{"compound": "GaNiSc", "space_group": "#62", "method": "DFT (r2SCAN)", "orbital-resolved DOS at E_F for Sc 3d (eV⁻¹ per Sc atom)": 0.63, "orbital-resolved DOS at E_F for Ni 3d (eV⁻¹ per Ni atom)": 0.42, "orbital-resolved DOS at E_F for Ga 4s (eV⁻¹ per Ga atom)": 0.033, "orbital-resolved DOS at E_F for Ga 4p (eV⁻¹ per Ga atom)": 0.50}
{"compound": "SnIrYb", "space_group": "#189", "method": "DFT (r2SCAN)", "reflectivity at 450 nm [%]": 43, "reflectivity at 550 nm [%]": 50, "reflectivity at 633 nm [%]": 55, "reflectivity at 650 nm [%]": 55}
{"compound": "Ca2Ga3Sn", "space_group": "Cm", "method": "DFT (r2SCAN)", "N(E_F) including spin-orbit coupling [per eV per atom]": 0.37}
{"compound": "potassium metasilicate", "space_group": "#64", "method": "DFT (r2SCAN)", "E_hull [meV per atom]": 0.0, "cohesive energy [eV per atom]": 5.02, "calculated density [g/cc]": 2.72, "experimental value": "K2SiO3 (orthorhombic): density 2.417 g/cm³"}
{"compound": "NpScNdO6", "space_group": "#163", "method": "r²SCAN shifted to the HSE06 gap", "long-wavelength refractive index": 2.03, "high-frequency dielectric constant ε_∞": 4.13, "index of refraction n for 589 nm light": 2.08, "birefringence in the long-wavelength limit": 0.134, "refractive-index anisotropy at 589 nm": 0.147, "ν_d": 30}
{"compound": "NpCdCsI6", "space_group": "#5", "method": "r²SCAN+U", "centre of gravity of the occupied Np 5f states with respect to the top of the valence band [eV]": -0.50, "I 5p electron count per atom (filled states)": 5.5, "centre of gravity of the occupied I 5p states with respect to the top of the valence band [eV]": -1.61}
{"compound": "SnMg2GeP4", "space_group": "#82", "method": "DFT (r2SCAN)", "Pugh ratio (K/G)": 2.08, "longitudinal elastic wave velocity (v_l) [km/s]": 5.85, "transverse elastic wave velocity v_t [km/s]": 3.17, "Debye-averaged speed of sound [km/s]": 3.53, "θ_D [K]": 367, "minimal lattice thermal conductivity (k_min) [W m⁻¹ K⁻¹]": 0.83}
{"compound": "PmGd2N3", "space_group": "P-3m1", "method": "hybrid DFT (HSE06)", "remark": "4f levels left out", "theoretical band-gap energy [eV]": 0.2}
{"compound": "Ge3H", "space_group": "#166", "method": "r²SCAN+rVV10", "Ge–H nearest-neighbor distance [Å]": 1.54, "Ge–Ge nearest-neighbor distance [Å]": 2.43}
{"compound": "FeIr5", "space_group": "Cmmm", "method": "DFT (r2SCAN)", "Fe–Ir nearest-neighbor distance [Å]": 2.69, "Ir–Ir nearest-neighbor distance [Å]": 2.69}
{"compound": "Rh2SrGe2", "space_group": "#139", "method": "DFT (r2SCAN)", "reflectivity at 450 nm [%]": 45, "reflectivity at 550 nm [%]": 42, "reflectivity at 633 nm [%]": 47, "reflectivity at 650 nm [%]": 48}
{"compound": "Bi2Ti6As", "space_group": "#189", "method": "DFT (r2SCAN)", "density of electronic states at ε_F [per eV per atom]": 0.85}